Q: What does PBE0-D3(BJ) on r2SCAN+rVV10 geometries give for one CO molecule in carbon-doped oxide (SiCOH) with two CH3 for every three Si (amorphous Si27C18O45H54 model) (at the bottleneck of one simulation cell, centered 1.91 Å from the nearest atom of the unperturbed glass, shortest guest–host contact C···H 2.48 Å) (remark: not checked against measurements; the glass is a bond-switching model; the top is approximate, as no saddle converged)?
A: The barrier to permeation (highest point of the easiest path through the glass, relative to the free gas) is -0.09 eV and the barrier to diffusion (highest point of the easiest path through the glass, relative to the lowest site) is 0.15 eV.